Computed values

1. LaCo2AlO5 (P-1): HSE06 hybrid DFT cell volume per atom 10.5 Å³/atom
2. NaMoSi2O6 (P-1): r2SCAN meta-GGA bulk modulus B 123 GPa
3. LiCuZnCrO₄ (#10): r2SCAN+U (remark: the magnetic order is undecided) total magnetic moment per atom 0.25 Bohr magnetons per atom
4. CaC₂ (#3), (101) surface: r2SCAN meta-GGA γ_surf 0.58 J m⁻²
5. KF (F-43m): r2SCAN meta-GGA density 1.91 g/cm^3, cohesive energy 3.66 eV atom⁻¹ [observed: KF (Fm-3m): cohesive energy 3.77 eV per atom; KF (NaCl type, Fm-3m): density 2.48 g/cm³ (293 K)]
6. Fe₇(BF₄)₂F₁₉ (#148): r2SCAN+U total magnetic moment per atom 0.14 Bohr magnetons per atom
7. Fe2O(O2)2 (I422): r2SCAN+U largest site-resolved magnetic moment 3.62 μ_B, magnetization 0.00 T, energy by which FM order is favored over the best competing order -325 meV per magnetic atom
8. Lu₃Cu₂FeO₇ (#156): r2SCAN+U total magnetic moment per atom 0.00 Bohr magnetons per atom
9. La₂Th₃ (#71), (110) surface: r2SCAN+rVV10 γ_surf 1.09 J m⁻²
10. NaHg₆InSi₄O₄F₂₄ (#5), (001) surface: r2SCAN meta-GGA (remark: may be polar) γ_surf 0.46 J m⁻²
11. LaSmSiO₅ (#139): r2SCAN meta-GGA (remark: 4f moments left out) total magnetic moment per atom 0.00 Bohr magnetons per atom
12. Fe₂AlSb (#164): r2SCAN+rVV10 cell volume per atom 16.9 Å³/atom
13. Ni₄AlPSe₄ (#156): r2SCAN+rVV10 E_f -0.50 eV atom⁻¹
14. pseudocubic Si₃P₄ (#215): r2SCAN+rVV10 density 2.66 g/cm^3, cohesive energy 4.24 eV atom⁻¹
15. KFeO₂ (#58): r2SCAN+U calculated smallest valence-to-conduction band separation at the same k-point 2.75 eV
16. Cu₂MoO₃ (#99): r2SCAN meta-GGA density 5.70 g/cm^3, E_hull (compound itself excluded from the hull) 51 meV/atom, cohesive energy 4.99 eV atom⁻¹, total DOS at the Fermi energy 0.15 per eV per atom
17. ZrMoBN (Cmcm): r2SCAN meta-GGA total magnetic moment per atom 0.00 Bohr magnetons per atom
18. NiIrCl₅ (#71): r2SCAN+U+rVV10 cell volume per atom 27.3 Å³/atom
19. SrFeSi₂O₆ (#14): r2SCAN+U largest site-resolved magnetic moment 3.47 μ_B, magnetization 0.00 T, energy by which FM order is favored over the best competing order -2 meV per magnetic atom
20. GaHfSbO₆ (#149): r2SCAN+rVV10 total magnetic moment per atom 0.00 Bohr magnetons per atom
21. Na₂W₄O₁₃ (#12): G0W0@r2SCAN (with r2SCAN's spin-orbit coupling added) minimum vertical band gap from one-shot GW with spin-orbit coupling 3.59 eV, calculated offset of the smallest direct gap above the band gap in G0W0 with SOC 0.89 eV
22. HfNbFe₄Sn₂ (#123): r2SCAN meta-GGA bulk modulus B 139 GPa
23. Sn₅C (#166): r2SCAN meta-GGA cell volume per atom 33.4 Å³/atom
24. Mn₃MoN₄ (#31): HSE06 hybrid DFT calculated electronic band gap 2.27 eV